Calculated properties

GGA-PBE predicts that GaBN2 (space group I-42d) has a magnetic moment per atom of 0.00 μ_B/atom.
rev-vdW-DF2 gives IrSeI (space group Pnma) a calculated density of 9.29 g/cm^3 and an energy above the convex hull of competing phases of 170 meV/atom.
GGA-PBE predicts that PbF3 (lead fluoride) (space group R-3) has a formation enthalpy of -2.05 eV per atom.
r²SCAN predicts that ordered SrHf0.5Zr0.5O3 (space group C2/m) has a formation enthalpy of -3.62 eV per atom.